DFT results

PET-OMat-S (machine-learned potential) predicts that the (0 0 1) orthorhombic nickel monosilicide surface [Pnma, #62] (film 13.8 angstroms in thickness) has a surface energy of 1.8 J/m². PET-OMat-S (machine-learned potential) predicts that the (11-20) surface of TaSi2C3 [P3m1] (4.7 Å film) has a surface energy of 2.2 J/m². DFT-PBEsol gives the (100) surface of HgSO4 [Pmn21] (9.8 Å film) a surface energy of 0.3 J/m². PET-OMat-S (machine-learned potential) predicts that the (11-20) rhombohedral ordered GeS0.5Te0.5 surface [R3m, #160] (film 8.0 angstroms in thickness) has a surface energy of 0.1 J/m². WC predicts that the (1 1 0) tetragonal NbBi surface [I41md, #109] (film 6.8 angstroms in thickness) (remark: doubtful: it includes the strain energy of another functional's geometry) has a surface energy of 0.5 J/m². MACE-MPA-0 (machine-learned potential) gives the (110) surface of Ta [Im-3m] (9.4 Å film) a surface energy of 2.2 J/m². Experimentally, Ta (bcc, Im-3m) has a mean surface energy of 2.9 J/m² (best value, extrapolated to 0 K). DFT-r2SCAN predicts that the (1 1 0) tetragonal YInN2 surface [P4/mmm, #123] (film 9.5 angstroms in thickness) has a surface energy of 1.0 J/m². PET-OMat-S (machine-learned potential) predicts that the (0 0 1) orthorhombic W2MoSi6 surface [C222, #21] (film 6.6 angstroms in thickness) has a surface energy of 1.8 J/m². r2SCAN+SOC predicts that the (11-20) surface of In2CS [P3m1] (3.8 Å film) (remark: doubtful: it includes the strain energy of another functional's geometry) has a surface energy of 0.7 J/m². r2SCAN+D4 predicts that the (1 0 0) tetragonal SrAl4 surface [I4/mmm, #139] (film 8.8 angstroms in thickness) (remark: doubtful: it includes the strain energy of another functional's geometry) has a surface energy of 1.0 J/m². DFT-PBE predicts that the (1 1 0) CsCl-type nickel monoaluminide surface (film 8.1 angstroms in thickness) (remark: doubtful: it includes the strain energy of another functional's geometry) has a surface energy of 1.7 J/m². DFT-PBE gives the (1 1 1) cubic CaCd3 surface [Pm-3m, #221] (film 13.2 angstroms in thickness) (remark: doubtful: it includes the strain energy of another functional's geometry) a surface energy of 0.5 J/m². SevenNet-0 (machine-learned potential) gives the (10-11) surface of rhombohedral Bi [R-3m] (11.3 Å film) a surface energy of 0.2 J/m². In experiments on Bi (phase not stated), the mean surface energy is 0.501 J/m² (509 to 518 K). DFT-PBEsol gives the (1 0 0) monoclinic WGeSn surface [C2/m, #12] (film 13.0 angstroms in thickness) a surface energy of 1.3 J/m². DFT-PBEsol predicts that the (1 1 0) chalcopyrite copper indium diselenide surface [I-42d, #122] (film 4.2 angstroms in thickness) (remark: doubtful: it includes the strain energy of another functional's geometry) has a surface energy of 0.4 J/m². SevenNet-l3i5 (machine-learned potential) predicts that the (1 0 0) orthorhombic PtNiGeSi surface [Pmn21, #31] (film 7.1 angstroms in thickness) has a surface energy of 1.2 J/m². DFT-PBE predicts that the (1 0 0) orthorhombic TiNiSi surface [Pnma, #62] (film 9.2 angstroms in thickness) has a surface energy of 2.7 J/m². MACE-MPA-0 (machine-learned potential) gives the (1 0 0) orthorhombic CoPtSi2 surface [Pmn21, #31] (film 8.6 angstroms in thickness) a surface energy of 1.9 J/m². DFT-PBEsol predicts that the (010) surface of RhCuAl2 [C2/m] (8.6 Å film) has a surface energy of 1.8 J/m². DFT-PBEsol gives the (0 0 1) orthorhombic Ta2NbC3 surface [Immm, #71] (film 9.4 angstroms in thickness) a surface energy of 3.7 J/m². EAM (force field) predicts that the (110) surface of Ag [Fm-3m] (4.2 Å film) has a surface energy of 0.8 J/m². Measurements on Ag (Fm-3m) find a mean surface energy of 1.12 J/m² (polycrystal). WC predicts that a (0 1 0)-oriented surface of herzenbergite (tin monosulfide) (film 8.1 angstroms in thickness) (remark: doubtful: it includes the strain energy of another functional's geometry) has a surface energy of 0.4 J/m². DFT-r2SCAN gives the (10-10) hexagonal LaPd2Zn surface [P63/mmc, #194] (film 7.6 angstroms in thickness) (remark: doubtful: it includes the strain energy of another functional's geometry) a surface energy of 1.5 J/m². WC gives the (11-20) rhombohedral ordered AlAs0.5Sb0.5 surface [R3m, #160] (film 6.2 angstroms in thickness) (remark: doubtful: it includes the strain energy of another functional's geometry) a surface energy of 0.7 J/m². DFT (LDA) gives the (0 1 0) orthorhombic TiPtSi2 surface [Pmc21, #26] (film 4.7 angstroms in thickness) (remark: doubtful: it includes the strain energy of another functional's geometry) a surface energy of 1.6 J/m². AM05 predicts that the (1 1 0) bcc gold surface (film 11.7 angstroms in thickness) (remark: doubtful: it includes the strain energy of another functional's geometry) has a surface energy of 1.0 J/m². In experiments on Au (Fm-3m), the mean surface energy is 1.4 J/m² (solid-vapor). r2SCAN+SOC gives the (1 0 1) tetragonal RbAu4In2 surface [I4/mcm, #140] (film 15.1 angstroms in thickness) (remark: doubtful: it includes the strain energy of another functional's geometry) a surface energy of 0.6 J/m². CHGNet 0.3.0 (machine-learned potential) predicts that the (100) surface of rutile MoO2 [P42/mnm] (6.9 Å film) has a surface energy of 0.9 J/m². MACE-MPA-0 (machine-learned potential) gives the (0 0 1) orthorhombic TiCoSi surface [Pnma, #62] (film 10.3 angstroms in thickness) a surface energy of 2.8 J/m². DFT-PBEsol gives the (010) surface of Ta2NbP3 [Amm2] (6.6 Å film) (remark: doubtful: the cells may differ in a second way, such as a distortion that only some of them made, so their differences needn't come from the stated change) a surface energy of 2.7 J/m². r2SCAN+D3(BJ)-ATM gives the (10-10) hexagonal Ru2B3 surface [P63/mmc, #194] (film 7.5 angstroms in thickness) a surface energy of 2.9 J/m². DFT-PBEsol predicts that the (11-20) rhombohedral GeSiCSn surface [R3m, #160] (film 5.7 angstroms in thickness) (remark: doubtful: it includes the strain energy of another functional's geometry) has a surface energy of 1.2 J/m².